Computed values

Pr2Sn2O7 pyrochlore by hybrid DFT (HSE06) => dS/dΩ of the strongest Raman line with ω > 50 cm⁻¹ (HSE06) 95.7 10⁻⁹ per cm and steradian, sum of HSE06 scattering efficiencies of all Raman peaks above 50 cm⁻¹ excluding longitudinal optical phonons 226.9 10⁻⁹ per cm and steradian, strongest-peak-to-total Raman area ratio A_peak/A_total (HSE06) 42 %, highest Γ-point phonon frequency without LO–TO splitting (HSE06) 710 cm⁻¹